[r2SCAN+rVV10] surface-hydroxylated m-HfO2(-111) (2.3 OH_t and 2.3 OH_br per nm²), N atom (bonded to 2 C, and to Hf of the surface) of intact adsorbed pyridine, coverage 0.76 per nm²: min. N-C bond distance = 1.34 Å, longest N-C bond distance = 1.35 Å, N(adsorbate)-Hf(surface) bond distance = 2.41 Å, height relative to the topmost heavy atom of the surface before adsorption = 0.7 Å
[r2SCAN+rVV10] α-cristobalite SiO2(101) with 4.9 single silanols per nm², N atom (in a molecule with no bond to the surface; bonded to 2 C and Hf; accepting an H bond from O; one of 4 alike) of intact adsorbed Hf(NEt2)4, coverage 0.61 per nm² (remark: at best metastable, as a reacted form is lower): min. N-C bond distance = 1.46 Å, longest N-C bond distance = 1.47 Å, N-Hf bond distance = 2.05 Å, H···A distance as acceptor A in O–H···A = 2.39 Å, height relative to the topmost heavy atom of the surface before adsorption = 2.7 Å
[r2SCAN+rVV10] Ru(0001) with one hcp-bound O atom per four top-layer Ru atoms (2×2 periodicity), N atom (bonded to 2 C and Si) of intact adsorbed SiMe3(NMe2), coverage 0.99 per nm²: min. N-C bond distance = 1.46 Å, longest N-C bond distance = 1.47 Å, N-Si bond distance = 1.79 Å, height relative to the topmost heavy atom of the surface before adsorption = 1.7 Å